Task: estimate the r²SCAN+U result for NaMoO3 [P21/c].
Answer: rigidity modulus 91 GPa and Young's modulus E 222 GPa

Q: What does r²SCAN+rVV10 give for CuGa15Bi8P8 [C2]?
A: The theoretical density is 6.35 g/cm^3, the energy above the lowest-energy combination of other phases is 104 meV/atom, the cohesive energy Ec is 3.24 eV per atom and the N(EF) is 0.22 per eV per atom.

Task: estimate the r²SCAN result for a (001) slab of triclinic Ta₁₅CrZn₈N₃₂ [#1] (remark: may be polar).
Answer: surface energy 1.56 J/m^2

Task: estimate the r²SCAN result for a (321) slab of cubic Co₆Y₁₂Si [#204].
Answer: surface energy 1.25 J/m^2

Task: estimate the r²SCAN+rVV10 result for a (331) slab of cubic VMn₂Ge [#225].
Answer: work function 4.01 eV

Q: What does r²SCAN+rVV10, harmonic give for rhombohedral AlCdSbTe [#160]?
A: The lowest Γ-point optical phonon frequency (r2SCAN, negative if imaginary) is 37 1/cm, the highest Γ-point phonon frequency without LO-TO splitting (r2SCAN) is 305 1/cm, the softest cell-doubling zone-boundary phonon in r2SCAN (imaginary frequencies given as negative) is 28 1/cm, the most negative vibrational frequency with the r2SCAN meta-GGA (0 if all frequencies are real) is 0 1/cm, the max. phonon freq. (r2SCAN) is 322 1/cm and the phonon DOS centroid (r2SCAN) is 149 1/cm.

Task: estimate the r²SCAN result for hexagonal AlHf₃ [#194].
Answer: total magnetic moment per atom 0.00 μB/atom

Q: What does r²SCAN+rVV10 give for a (110) slab of cubic AlLa₃O [#221]?
A: The work function is 2.77 eV.

Task: estimate the r²SCAN+rVV10 result for tetragonal Hf₂ScSb [#82].
Answer: weighted surface energy of the Wulff shape 1.64 J/m^2, percentage area of the main crystallographic form in the equilibrium habit 31 %, flatness of the equilibrium crystal shape 1, elongation of the equilibrium morphology 1.09, equilibrium crystal shape (ECS) sphericity Ψ 0.96 and energy of formation for a particle 5 nanometres in size -0.253 eV per atom

Q: What does r²SCAN+U give for monoclinic Ni₇MgB₁₆O₃₂ [#5]?
A: The highest magnetic moment on any atom is 1.72 μB, the volume magnetization μ0M is 0.05 T and the E(lowest non-FM order) − E(FM) is -6 meV per magnetic atom.

Task: estimate the r²SCAN result for orthorhombic Zn₅Mn [#65].
Answer: bulk modulus B 92 GPa

Task: estimate the r²SCAN result for Ti6Pd7Al16 [Fm-3m].
Answer: volume 15.5 Å^3/atom

Task: estimate the PBEsol result for a (101) slab of orthorhombic palladium monogermanide.
Answer: surface energy 1.30 J/m^2

Q: What does HSE06 give for rhombohedral CsSbTe₂ [#166]?
A: The theoretical min. direct gap is 1.67 eV and the theoretical electronic band gap Eg with SOC included is 0.97 eV.

Q: What does r²SCAN give for a (110) slab of tetragonal In₃ZnBa [#107]?
A: The work function is 3.39 eV.

Task: estimate the r²SCAN+rVV10 result for CuCSO3F3 [R-3].
Answer: total magnetic moment per atom 0.00 μB/atom